Simulation summary

Q: What does DFT-PBEsol give for a substitutional W impurity at the Zr site (W_Zr) in VZrHfN3 in P3m1 (1/4 substitution) (remark: doubtful: the cells may differ in a second way, such as a distortion that only some of them made, so their differences needn't come from the stated change)?
A: The density of states within about 0.4 eV of the Fermi level is 0.377 states/eV per atom.

Task: estimate the DFT-r2SCAN result for AlW3C2 in P63/mmc.
Answer: density of states within about 0.4 eV of the Fermi level 0.610 states/eV per atom

Q: What does vdW-DF-cx give for AuCu3-type Pd3Lu (remark: doubtful)?
A: The density of states within about 0.4 eV of the Fermi level is 0.484 states/eV per atom.

Task: estimate the PBE+D3(BJ) result for a substitutional As impurity at the S site (As_S) (next to 1 Mo and 2 W) in VMo2WS8 in Pmm2 (As doping level: 6.25%) (remark: doubtful).
Answer: density of states within about 0.4 eV of the Fermi level 0.366 states/eV per atom

Task: estimate the DFT-PBE result for Al5Ta3 in P4/mmm.
Answer: density of states within about 0.4 eV of the Fermi level 0.450 states/eV per atom

Q: What does DFT-PBEsol give for TiZrN in Cmmm?
A: The density of states within about 0.4 eV of the Fermi level is 0.549 states/eV per atom.

Task: estimate the DFT-r2SCAN result for WNbSe4 in P-6m2.
Answer: density of states within about 0.4 eV of the Fermi level 0.376 states/eV per atom

Task: estimate the DFT-PBE result for molybdenum disilicide in Fmmm (biaxially strained by +0.75% in the (110) plane).
Answer: density of states within about 0.4 eV of the Fermi level 0.134 states/eV per atom

Q: What does DFT-PBEsol give for a neutral Y antisite on the Au site (YAu) in SnAuY in P63mc (supercell size: 36 atoms)?
A: The density of states within about 0.4 eV of the Fermi level is 0.308 states/eV per atom.

Q: What does GFN1-xTB (tight binding) give for a neutral Ge vacancy (site 3 of 4) in SnSi3Ge4 in R3m (32-atom cell)?
A: The density of states within about 0.4 eV of the Fermi level is 0.310 states/eV per atom.

Q: What does r2SCAN+D3(BJ) give for MoTiS2Te2 in P3m1?
A: The density of states within about 0.4 eV of the Fermi level is 0.350 states/eV per atom.

Task: estimate the DFT-PBEsol result for a substitutional P impurity at the N site (PN) (next to 6 Hf) in ZrHfCN in R3m (1/8 substitution).
Answer: density of states within about 0.4 eV of the Fermi level 0.260 states/eV per atom

Task: estimate the DFT-r2SCAN result for a substitutional Bi impurity at the Sn site (BiSn) in a sheet of TiMgSnTe4 (1/4 substitution).
Answer: density of states within about 0.4 eV of the Fermi level 0.454 states/eV per atom, spin polarisation near the Fermi level 58.58 %, net spin moment of the cell 2.318 μB and largest spin moment on one atom 0.770 μB

Q: What does DFT-PBEsol give for a substitutional Ga impurity at the Sn site (GaSn) (next to 1 Ge and 3 Sn) in GeSn3 in P2/m (Ga doping level: 16.7%)?
A: The density of states within about 0.4 eV of the Fermi level is 0.262 states/eV per atom.

Q: What does PBE+D3(BJ) give for a neutral Ti vacancy in TiMoS3Se in P3m1 (24-atom cell) (remark: doubtful)?
A: The density of states within about 0.4 eV of the Fermi level is 0.139 states/eV per atom.

Q: What does rev-vdW-DF2 give for orthorhombic palladium disulfide?
A: The density of states within about 0.4 eV of the Fermi level is 0.161 states/eV per atom.

Task: estimate the DFT-PBEsol result for a substitutional B impurity at the C site (BC) (site 2 of 4) in NbTa3C2 in P2/m (B doping level: 6.25%).
Answer: density of states within about 0.4 eV of the Fermi level 0.379 states/eV per atom

Q: What does DFT (LDA) give for a neutral Te-on-Se antisite (site 3 of 3) in Hf4Se3Te5 in P3m1 (36-atom cell)?
A: The density of states within about 0.4 eV of the Fermi level is 0.252 states/eV per atom.

Q: What does DFT-PBE give for a substitutional F impurity at the N site (FN) (site 2 of 4) in MoWN2 in P3m1 (1/16 substitution)?
A: The density of states within about 0.4 eV of the Fermi level is 0.432 states/eV per atom.

Q: What does DFT-PBEsol give for As substituting for Ge (site 5 of 5) in SnGe4 in Imm2 (6.25% As)?
A: The density of states within about 0.4 eV of the Fermi level is 0.154 states/eV per atom.

Q: What does GFN1-xTB (tight binding) give for O substituting for C in Si3C in P-1 (1 in 8)?
A: The density of states within about 0.4 eV of the Fermi level is 0.140 states/eV per atom.

Task: estimate the revPBE result for a sheet of TaS2 (remark: doubtful).
Answer: density of states within about 0.4 eV of the Fermi level 0.611 states/eV per atom

Q: What does DFT-PBEsol give for Al8C3N4 in R-3m?
A: The density of states within about 0.4 eV of the Fermi level is 0.095 states/eV per atom.

Task: estimate the DFT-PBEsol result for a neutral Al vacancy in Zr5Al2C3 in C2/m (30-atom cell).
Answer: density of states within about 0.4 eV of the Fermi level 0.426 states/eV per atom